## amorphous In-Ga-Zn oxide (In:Ga:Zn = 2:1:1), In atom (bonded to 5 O; 3.18 Å from the defect) at two interstitial H from a split H2 (charge 0; as one H on metal and a hydroxyl; the metals nearest to either H are In at 1.7 Å, Zn at 2.5 Å, Ga at 2.6 Å, In at 2.6 Å and Ga at 3.0 Å)
r2SCAN results
remark: such values missed their lab check, which had only other elements; a learned potential made the glass; the structure isn't a minimum in HSE06
quadrupole coupling C_Q of ¹¹⁵In: 291 MHz
field-gradient asymmetry η: 0.59

## amorphous In-Zn oxide (In:Zn = 2:1), In atom (bonded to 6 O at 2.14 to 2.42 Å), defect-free, quenched sample 8
HSE06 on r2SCAN geometries results
remark: such values missed their lab check, which had only other elements; a learned potential made the glass
quadrupole coupling C_Q of ¹¹⁵In: 224 MHz

## a-InGaZnO (In:Ga:Zn = 10:1:1), In atom (bonded to 4 O; 3.67 Å from the defect) at an O vacancy with one H 3.1 Å away (charge -1; as H on metal; the missing O was bonded to 4 In; the metals nearest to the vacant site are In at 1.7 Å, In at 1.9 Å, In at 2.2 Å, In at 3.1 Å and In at 3.7 Å)
HSE06 on r2SCAN geometries results
remark: such values missed their lab check, which had only other elements; a learned potential made the glass; it may ionize in a larger cell; metals trap two of the electrons, and in HSE06 such forms are almost never as stable as charge +1
quadrupole coupling C_Q of ¹¹⁵In: 113 MHz

## amorphous InGaZnO4 with a low mass density of 5.24 g cm⁻³, In atom (bonded to 6 O; 3.39 Å from the defect) at an O vacancy with one H 2.1 Å away (charge -1; as H on metal; the missing O was bonded to 2 Ga and 1 Zn; the metals nearest to the vacant site are Ga at 1.4 Å, Ga at 1.4 Å, Zn at 1.9 Å, Ga at 3.8 Å and In at 3.8 Å)
LAK on r2SCAN geometries results
remark: such values missed their lab check, which had only other elements; a learned potential made the glass; metals trap two of the electrons, and in HSE06 such forms are almost never as stable as charge +1
quadrupole coupling C_Q of ¹¹⁵In: -128 MHz

## amorphous In-Ga-O with In:Ga = 1:1, In atom (bonded to 6 O and 1 H; to 6 O without the defect; 2.02 Å from the defect) at interstitial H (charge -1; as H on metal; nearest metals Ga at 1.5 Å, In at 2.0 Å, In at 2.8 Å, Ga at 3.1 Å and In at 3.5 Å)
HSE06 on r2SCAN geometries results
remark: such values missed their lab check, which had only other elements; a learned potential made the glass; usually not the lowest form at this charge
quadrupole coupling C_Q of ¹¹⁵In: 204 MHz

## a-InGaZnO (In:Ga:Zn = 3:1:2), In atom (bonded to 6 O; to 5 O without the defect; 2.93 Å from the defect) at an O vacancy (charge +2; the missing O was bonded to 2 In, 1 Ga and 1 Zn; nearest metals In at 1.9 Å, Ga at 2.0 Å, In at 2.6 Å, In at 2.9 Å and Zn at 3.2 Å)
LAK on r2SCAN geometries results
remark: such values missed their lab check, which had only other elements; a learned potential made the glass; includes a lasting rearrangement of the glass
quadrupole coupling C_Q of ¹¹⁵In: 202 MHz

## a-InGaZnO (In:Ga:Zn = 5:1:6), In atom (bonded to 6 O; 3.31 Å from the defect) at an O vacancy (charge +2; the missing O was bonded to 3 In; nearest metals In at 2.1 Å, In at 2.3 Å, In at 2.4 Å, In at 3.0 Å and In at 3.2 Å)
r2SCAN results
remark: such values missed their lab check, which had only other elements; a learned potential made the glass
quadrupole coupling C_Q of ¹¹⁵In: 171 MHz
field-gradient asymmetry η: 0.35

## amorphous In-Ga-Zn oxide (In:Ga:Zn = 3:1:1), In atom (bonded to 6 O; 3.94 Å from the defect) at an O vacancy with one H 4.0 Å away (charge -1; as H on metal; the missing O was bonded to 2 In and 2 Zn; the metals nearest to the vacant site are Ga at 1.6 Å, In at 1.6 Å, Zn at 2.1 Å, Ga at 3.2 Å and Zn at 3.4 Å)
r2SCAN results
remark: such values missed their lab check, which had only other elements; a learned potential made the glass; it may ionize in a larger cell; metals trap two of the electrons, and in HSE06 such forms are almost never as stable as charge +1
quadrupole coupling C_Q of ¹¹⁵In: -125 MHz
field-gradient asymmetry η: 0.77

## amorphous In-Ga-Zn oxide (In:Ga:Zn = 2:1:2), In atom (bonded to 5 O; 3.36 Å from the defect) at interstitial H (charge -1; as a hydroxyl; nearest metals Zn at 2.5 Å, In at 2.7 Å, In at 2.8 Å, In at 3.0 Å and Zn at 3.1 Å)
HSE06 on r2SCAN geometries results
remark: such values missed their lab check, which had only other elements; a learned potential made the glass; metals trap two of the electrons, and in HSE06 such forms are almost never as stable as charge +1; includes a lasting rearrangement of the glass
quadrupole coupling C_Q of ¹¹⁵In: -73 MHz

## amorphous In-Ga-O with In:Ga = 2:1, In atom (bonded to 5 O; 3.89 Å from the defect) at an O vacancy (charge 0; the missing O was bonded to 1 In and 2 Ga; nearest metals Ga at 1.7 Å, Ga at 2.0 Å, In at 2.4 Å, In at 2.9 Å and Ga at 3.7 Å)
HSE06 on r2SCAN geometries results
remark: such values missed their lab check, which had only other elements; a learned potential made the glass; it may ionize in a larger cell
quadrupole coupling C_Q of ¹¹⁵In: 187 MHz

## amorphous In-Zn oxide (In:Zn = 5:1), In atom (neighbours O at 2.07, 2.10, 2.12, 2.14 and 2.19 Å; nearest metal In at 3.14 Å; 2.56 Å from the defect) at interstitial H (charge +1; as a hydroxyl; nearest metals Zn at 2.5 Å, In at 2.6 Å, In at 2.6 Å, In at 3.0 Å and Zn at 3.2 Å)
LAK on r2SCAN geometries results
remark: such values missed their lab check, which had only other elements; a learned potential made the glass
quadrupole coupling C_Q of ¹¹⁵In: -218 MHz
field-gradient asymmetry η: 0.32

## amorphous In-Ga-O with In:Ga = 3:1, In atom (neighbours O at 2.05, 2.10, 2.11, 2.12 and 2.32 Å; nearest metal In at 3.08 Å; 2.45 Å from the defect) at an O vacancy (charge +2; the missing O was bonded to 2 In and 1 Ga; nearest metals Ga at 2.3 Å, In at 2.5 Å, In at 2.5 Å, Ga at 2.6 Å and In at 2.9 Å)
HSE06 on r2SCAN geometries results
remark: such values missed their lab check, which had only other elements; a learned potential made the glass
quadrupole coupling C_Q of ¹¹⁵In: 370 MHz
field-gradient asymmetry η: 0.67

## amorphous In-Ga oxide (In:Ga = 1:2), In atom (bonded to 5 O; to 6 O without the defect; 3.31 Å from the defect) at interstitial H (charge -1; as a hydroxyl; nearest metals Ga at 2.3 Å, Ga at 2.4 Å, Ga at 2.6 Å, Ga at 3.0 Å and In at 3.3 Å)
LAK on r2SCAN geometries results
remark: such values missed their lab check, which had only other elements; a learned potential made the glass; metals trap two of the electrons, and in HSE06 such forms are almost never as stable as charge +1
quadrupole coupling C_Q of ¹¹⁵In: 327 MHz

## am-In2O3, In atom (neighbours O at 2.12, 2.18, 2.29, 2.31 and 2.63 Å; H at 1.72 Å; nearest metal In at 3.38 Å; 1.72 Å from the defect) at interstitial H (charge -1; as H on metal; nearest metals In at 1.7 Å, In at 3.1 Å, In at 3.1 Å, In at 3.2 Å and In at 3.5 Å)
r2SCAN results
remark: such values missed their lab check, which had only other elements; a learned potential made the glass; usually not the lowest form at this charge; includes a lasting rearrangement of the glass
quadrupole coupling C_Q of ¹¹⁵In: -481 MHz
field-gradient asymmetry η: 0.48

## a-InGaZnO (In:Ga:Zn = 3:2:1), In atom (bonded to 5 O; 2.69 Å from the defect) at interstitial H (charge -1; as a hydroxyl; nearest metals In at 2.6 Å, Zn at 2.6 Å, In at 2.7 Å, Ga at 2.8 Å and Ga at 3.0 Å)
LAK on r2SCAN geometries results
remark: such values missed their lab check, which had only other elements; a learned potential made the glass; it may ionize in a larger cell; metals trap two of the electrons, and in HSE06 such forms are almost never as stable as charge +1
quadrupole coupling C_Q of ¹¹⁵In: 141 MHz

## amorphous In-Ga-Zn oxide (In:Ga:Zn = 2:1:3), In atom (bonded to 5 O; to 6 O without the defect; 2.56 Å from the defect) at an O vacancy (charge +2; the missing O was bonded to 2 In and 2 Zn; nearest metals In at 2.3 Å, In at 2.6 Å, Zn at 2.7 Å, Zn at 3.0 Å and Zn at 3.1 Å)
HSE06 on r2SCAN geometries results
remark: such values missed their lab check, which had only other elements; a learned potential made the glass
quadrupole coupling C_Q of ¹¹⁵In: -256 MHz

## a-InGaZnO (In:Ga:Zn = 5:1:3), In atom (bonded to 6 O at 2.13 to 2.37 Å), undefected host, quenched structure no. 6
r2SCAN results
remark: such values missed their lab check, which had only other elements; a learned potential made the glass; the sign means little, as η is near 1
quadrupole coupling C_Q of ¹¹⁵In: 97 MHz
field-gradient asymmetry η: 0.91

## amorphous In-Ga-Zn oxide (In:Ga:Zn = 1:3:2), In atom (bonded to 5 O; to 6 O without the defect; 2.15 Å from the defect) at an O vacancy (charge +2; the missing O was bonded to 1 In, 2 Ga and 1 Zn; nearest metals In at 2.1 Å, Zn at 2.3 Å, Ga at 2.4 Å, Ga at 2.4 Å and In at 2.8 Å)
HSE06 on r2SCAN geometries results
remark: such values missed their lab check, which had only other elements; a learned potential made the glass
quadrupole coupling C_Q of ¹¹⁵In: 245 MHz

## amorphous In-Zn oxide (In:Zn = 1:1), In atom (bonded to 6 O; 2.72 Å from the defect) at an O vacancy holding two H (charge +2; as one H on metal and a hydroxyl; the missing O was bonded to 3 In and 1 Zn; nearest metals Zn at 1.8 Å, In at 2.2 Å, In at 2.3 Å, In at 2.8 Å and In at 3.0 Å)
HSE06 on r2SCAN geometries results
remark: such values missed their lab check, which had only other elements; a learned potential made the glass
quadrupole coupling C_Q of ¹¹⁵In: -180 MHz

## a-InGaZnO (In:Ga:Zn = 4:1:1), In atom (bonded to 5 O; 3.12 Å from the defect) at interstitial H (charge -1; as H on metal; nearest metals Zn at 1.7 Å, In at 1.9 Å, In at 3.1 Å, Zn at 3.2 Å and In at 3.2 Å)
HSE06 on r2SCAN geometries results
remark: such values missed their lab check, which had only other elements; a learned potential made the glass; usually not the lowest form at this charge
quadrupole coupling C_Q of ¹¹⁵In: 71 MHz

## a-InGaZnO (In:Ga:Zn = 2:3:1), In atom (bonded to 5 O; 2.99 Å from the defect) at an O vacancy holding one H (charge +1; as H on metal; the missing O was bonded to 2 Ga and 1 Zn; nearest metals Ga at 1.7 Å, Ga at 1.7 Å, Zn at 2.6 Å, Ga at 3.5 Å and Zn at 3.5 Å)
r2SCAN results
remark: such values missed their lab check, which had only other elements; a learned potential made the glass; includes a lasting rearrangement of the glass
quadrupole coupling C_Q of ¹¹⁵In: 102 MHz
field-gradient asymmetry η: 0.85

## amorphous In-Ga-O with In:Ga = 1:5, In atom (bonded to 5 O at 2.06 to 2.33 Å), undefected host, quenched structure no. 7
HSE06 on r2SCAN geometries results
remark: such values missed their lab check, which had only other elements; a learned potential made the glass
quadrupole coupling C_Q of ¹¹⁵In: 213 MHz

## amorphous In-Zn-O with In:Zn = 1:2, In atom (bonded to 5 O; 3.37 Å from the defect) at interstitial H (charge +1; as a hydroxyl; nearest metals Zn at 2.5 Å, Zn at 2.5 Å, Zn at 2.7 Å, Zn at 2.7 Å and In at 2.8 Å)
r2SCAN results
remark: such values missed their lab check, which had only other elements; a learned potential made the glass
quadrupole coupling C_Q of ¹¹⁵In: 241 MHz
field-gradient asymmetry η: 0.20

## amorphous In-Zn-O with In:Zn = 1:3, In atom (bonded to 5 O; 3.80 Å from the defect) at interstitial H (charge -1; as H on metal; nearest metals Zn at 1.6 Å, Zn at 2.4 Å, Zn at 2.4 Å, Zn at 2.7 Å and Zn at 3.2 Å)
LAK on r2SCAN geometries results
remark: such values missed their lab check, which had only other elements; a learned potential made the glass; usually not the lowest form at this charge; includes a lasting rearrangement of the glass; the sign means little, as η is near 1
quadrupole coupling C_Q of ¹¹⁵In: 331 MHz

## amorphous In-Zn-O with In:Zn = 1:5, In atom (bonded to 5 O; 3.65 Å from the defect) at an O vacancy holding two H (charge +2; as one H on metal and a hydroxyl; the missing O was bonded to 2 In and 2 Zn; nearest metals Zn at 1.8 Å, In at 2.4 Å, In at 2.4 Å, Zn at 2.8 Å and Zn at 3.6 Å)
HSE06 on r2SCAN geometries results
remark: such values missed their lab check, which had only other elements; a learned potential made the glass
quadrupole coupling C_Q of ¹¹⁵In: 341 MHz